Computed values

[r2SCAN] NiPd6Sb in P4/nmm, (102) surface: work function = 4.6 eV